WC predicts that GaN8ScY6 [P2/m] (remark: doubtful: it includes the strain energy of another functional's geometry) has a formation energy from the elements of -1.6 eV per atom.
PBEsol predicts that C2SiTi3V [Cmcm] has a formation energy from the elements of -0.8 eV per atom.
r²SCAN gives TiW2Re4 [I4mm] a formation energy from the elements of -0.1 eV per atom.
WC predicts that BaCuIn [C2/m] (remark: doubtful: it includes the strain energy of another functional's geometry) has a formation energy from the elements of -0.2 eV per atom.
rev-vdW-DF2 predicts that As4MgO8 [P-1] has a formation energy from the elements of -1.4 eV per atom.
HSE06 predicts that Ni3AuS [Pm-3m] (remark: doubtful: it includes the strain energy of another functional's geometry) has a formation energy from the elements of -0.1 eV per atom.
PBEsol predicts that HfWNbC3 [P3m1] has a formation energy from the elements of -0.5 eV per atom.
r²SCAN gives CuO6Zn5 [P3m1] a formation energy from the elements of -1.5 eV per atom.
HSE06 predicts that HgNa2Se4Sn [I-42m] has a formation energy from the elements of -0.7 eV per atom.
r²SCAN gives AlB2Ga2P5 [R3m] a formation energy from the elements of -0.3 eV per atom.
PBEsol predicts that Cd2P2Yb [P-3m1] has a formation energy from the elements of -0.6 eV per atom.
HSE06 predicts that Ag4F2Se [P2_1/m] (remark: doubtful: it includes the strain energy of another functional's geometry) has a formation energy from the elements of -0.7 eV per atom.
PET-MAD-S 1.6 (machine-learned potential) gives AuSbSn [P4_222] a formation energy from the elements of 0.0 eV per atom.
TM predicts that O8W3Zn3 [R-3m] (remark: doubtful: it includes the strain energy of another functional's geometry) has a formation energy from the elements of -1.5 eV per atom.
r²SCAN+rVV10 predicts that LiRhSbY [F-43m] has a formation energy from the elements of -0.9 eV per atom.
rev-vdW-DF2 predicts that Hf2S5SeZr [Cm] has a formation energy from the elements of -1.7 eV per atom.
MACE-MPA-0 (machine-learned potential) predicts that Fe8MgV3 [R3m] has a formation energy from the elements of 0.0 eV per atom.
HSE06 predicts that Au4Ba3La [P4/mmm] (remark: doubtful: it includes the strain energy of another functional's geometry) has a formation energy from the elements of -0.7 eV per atom.
SCAN+rVV10 gives Au3O4V [I-42m] (remark: doubtful: it includes the strain energy of another functional's geometry) a formation energy from the elements of -0.7 eV per atom.
r²SCAN gives CdHg2ZnTe4 [P-4m2] a formation energy from the elements of -0.4 eV per atom.
PBEsol gives Re4TaW2 [I4mm] a formation energy from the elements of 0.1 eV per atom.
PBEsol gives ordered ZnSe0.2Te0.8 [I-4] a formation energy from the elements of -0.4 eV per atom.
revTPSS predicts that ordered TiSe0.75S0.25 [C2] (remark: doubtful: it includes the strain energy of another functional's geometry) has a formation energy from the elements of -1.3 eV per atom.
LDA gives Co2NiGa [P4/mmm] a formation energy from the elements of -0.2 eV per atom.
optB88-vdW gives SiTa [Cmmm] a formation energy from the elements of -0.1 eV per atom.
LDA predicts that GaRu3 [Pm-3m] has a formation energy from the elements of 0.2 eV per atom.
r²SCAN predicts that YNb2Ru3 [P4/mmm] has a formation energy from the elements of -0.4 eV per atom.
PBEsol gives Co2Mg3Sc2 [C2/m] a formation energy from the elements of -0.1 eV per atom.
SCAN predicts that C3Cr2V2 [C2/m] (remark: doubtful: it includes the strain energy of another functional's geometry) has a formation energy from the elements of -0.4 eV per atom.
rev-vdW-DF2 gives Cl6CoNi [P-31m] a formation energy from the elements of -0.7 eV per atom.
PBEsol gives Co8Ir2NiRh [C2] a formation energy from the elements of 0.0 eV per atom.
PET-OMat-S (machine-learned potential) gives Al5Cu4Ta [P4/mmm] (remark: doubtful: it relaxed to a cell whose proportions differ from the given one's by over 8%) a formation energy from the elements of -0.2 eV per atom.